First-principles data

Rb2GeBr4 in Pnma
functional: r2SCAN
bulk modulus: 12 GPa

AlGa₄ZnIr₆ in P4mm
functional: r2SCAN
volume: 13.7 Å³/atom

(015)-oriented Cr₂TiB₄ surface in Immm
functional: r2SCAN
surface energy: 3.01 J/m2

(001)-oriented BiGa₄AgRh₂Ni₃ surface in P4/nmm, no spin
functional: r2SCAN
work function: 4.09 eV

Ga₈Ir₇ in Pmmm
functional: r2SCAN
volume: 14.4 Å³/atom

Bi₇Y₈Te₉ in Pmm2
functional: r2SCAN+rVV10
volume: 29.4 Å³/atom

ordered In₀.₅Ga₀.₅F₃ in R-3
functional: r2SCAN+rVV10
density-of-states mass of the electrons: 0.51 mₑ
density-of-states mass of the holes: 12.29 mₑ
electron mass in the lightest direction: 0.48 mₑ
electron mass in the heaviest direction: 0.53 mₑ
distance from the electrons' edge to the other spin's: 0.00 eV
holes' least distance to the next band, among the states near their edge: 0.00 eV

PdCa₂C₆ in P-6m2
functional: r2SCAN
bulk modulus: 107 GPa

In₂AcPbBa₄O₁₀ in P4/mmm
functional: PBEsol
net magnetic moment: 0.00 μB/atom

Na3Sc2V3O12 in Ia-3d, neutral O vacancy, O-rich
functional: r2SCAN+U
formation energy: 5.44 eV

ZnAl(PO4)F2 in Pna21
functional: HSE06
volume: 10.1 Å³/atom

CuPd₂B in Cmcm
functional: r2SCAN
volume: 12.2 Å³/atom

InNb3O6 in P-62m
functional: r2SCAN+rVV10
shear modulus: 40 GPa
Young's modulus: 102 GPa

Er5OsGe3 in P63/mcm
functional: r2SCAN
remark: 4f levels left out
calculated band gap: 0.00 eV

Fe2WAl in Fm-3m
functional: r2SCAN
volume: 12.8 Å³/atom

Hg₂Hf₃C₂ in R-3m
functional: r2SCAN
net magnetic moment: 0.00 μB/atom